Calculated properties

- baddeleyite-type HfO2, zirconium–indium complex (Zr_{Hf}–In_{Hf}), charge +1, spin 1, about C1 symmetry, nucleus: O with 1 Zr at 2.15 Å, 1 In at 2.20 Å and 1 Hf at 2.28 Å, with the most spin: HSE06 ¹⁷O HFC principal value Aii (lowest in magnitude) 36.3 MHz, principal component of A(¹⁷O) with the second-largest magnitude 39.5 MHz, ¹⁷O A-tensor eigenvalue of largest magnitude -146 MHz, core-polarisation term of the isotropic ¹⁷O HFCC 53.3 MHz